{"compound": "ZrZnGa2", "space_group": "P4/mmm", "method": "vdW-DF2", "density of states within about 0.2 eV of the Fermi energy [states/eV per atom]": 0.336, "average electron speed at the Fermi level [10⁵ m/s]": 7.029}